Q: What does DFT (PBEsol) give for a P substitutional on Ge (P_Ge) (next to 1 Si and 3 Sn) in Sn2SiGe3 (P3m1) (1 out of 12)?
A: The ΔE_sub is 0.09 eV.

Task: estimate the MACE-MPA-0 (machine-learned potential) result for Ag substituting for Fe in MnFePtNi (P4mm) (1 in 8).
Answer: ΔE_sub 0.71 eV

Task: estimate the PBE+D3 result for a Ca substitutional on Na (Ca_Na) (11-fold site) in Na3As-type Na3Sb (1 out of 18) (remark: doubtful: it includes the strain energy of another functional's geometry).
Answer: ΔE_sub -0.17 eV

Q: What does DFT (PBE) give for a Sb substitutional on Ge (Sb_Ge) in Ge3N4 (I-43d) (1 out of 12)?
A: The ΔE_sub is 3.02 eV.

Task: estimate the BLYP+D3 result for a Sb substitutional on Zn (Sb_Zn) (site 2 of 5) in Zn5STe4 (R3m) (1 out of 20) (remark: doubtful: it includes the strain energy of another functional's geometry).
Answer: ΔE_sub 1.93 eV

Task: estimate the DFT (PBE) result for a Si substitutional on In (Si_In) in corundum-type In2O3 (R-3c) (1 out of 12) (remark: doubtful: it includes the strain energy of another functional's geometry).
Answer: ΔE_sub -1.35 eV

Q: What does DFT (PBE) give for an As substitutional on P (As_P) in LaIrP (I41md) (1 out of 10) (remark: doubtful: it includes the strain energy of another functional's geometry)?
A: The ΔE_sub is 0.43 eV.

Task: estimate the DFT (PBE) result for B substituting for C in Nb2SC MAX phase (P63/mmc) (1 in 8) (remark: doubtful: it includes the strain energy of another functional's geometry).
Answer: ΔE_sub -0.37 eV

Task: estimate the SevenNet-l3i5 (machine-learned potential) result for a C substitutional on N (C_N) (site 4 of 4) in HfTi2N3 (P2/m) (1 out of 12).
Answer: ΔE_sub 1.52 eV

Q: What does DFT (PBE) give for a Ba substitutional on Sr (Ba_Sr) in SrCaTi2O6 (I-42m) (1 out of 4)?
A: The ΔE_sub is 0.62 eV.

Q: What does DFT (PBEsol) give for B substituting for C (site 2 of 2) in Nb4C3 (R-3m) (1 in 12)?
A: The ΔE_sub is 0.39 eV.

Task: estimate the DFT (r2SCAN) result for an As substitutional on S (As_S) in rock-salt PbS (1 out of 16).
Answer: ΔE_sub 1.59 eV

Task: estimate the DFT (PBEsol) result for a Sc substitutional on Ca (Sc_Ca) in novgorodovaite (CaCH2O3Cl) (1 out of 4).
Answer: ΔE_sub 0.86 eV

Task: estimate the PET-OMAD-S+D3(BJ) (machine-learned potential) result for an As substitutional on S (As_S) (site 4 of 5) in Ba4Se3S5 (P1) (1 out of 15).
Answer: ΔE_sub 1.77 eV

Q: What does PET-OMat-S (machine-learned potential) give for a Bi substitutional on Sr (Bi_Sr) in PbSrTi2O6 (P4mm) (1 out of 4)?
A: The ΔE_sub is 4.30 eV.

Task: estimate the PBE+D3 result for Pb substituting for Ga in GaAlNP (P3m1) (1 in 9) (remark: doubtful: it includes the strain energy of another functional's geometry).
Answer: ΔE_sub 3.57 eV

Task: estimate the PBE+D3(BJ) result for a Zr substitutional on Hf (Zr_Hf) in HfNbSnS6 (P3m1) (1 out of 4).
Answer: ΔE_sub 0.07 eV

Q: What does PET-OMat-S (machine-learned potential) give for an Ag substitutional on Na (Ag_Na) in elpasolite (K2NaAlF6) (1 out of 4)?
A: The ΔE_sub is 4.15 eV.

Q: What does SevenNet-0 (machine-learned potential) give for O substituting for N (site 2 of 3) in Sc3AlN4 (Pmmm) (under +0.75% of biaxial strain in the (100) plane ({110} on the underlying cubic axes), 1 in 16)?
A: The ΔE_sub is -3.27 eV.

Task: estimate the DFT (PBEsol) result for a Nb substitutional on Re (Nb_Re) in Li2IrReO6 (R3) (1 out of 4) (remark: doubtful).
Answer: ΔE_sub -3.02 eV

Q: What does DFT (PBEsol) give for a Bi substitutional on Sb (Bi_Sb) in Ga3PAsSb (P3m1) (1 out of 4)?
A: The ΔE_sub is 0.57 eV.

Task: estimate the DFT (r2SCAN) result for Se substituting for Te (next to 3 Bi) in GeBiSbTe4 (R3m) (1 in 16) (remark: doubtful: it includes the strain energy of another functional's geometry).
Answer: ΔE_sub -0.21 eV

Q: What does PET-OMAD-S (machine-learned potential) give for a Hg substitutional on Al (Hg_Al) in A15 Mo3Al (Pm-3n) (1 out of 8)?
A: The ΔE_sub is 2.13 eV.

Task: estimate the DFT (PBE) result for a Cu substitutional on Zn (Cu_Zn) (site 2 of 3) in MgCd2Zn3O6 (P3m1) (1 out of 9).
Answer: ΔE_sub 2.46 eV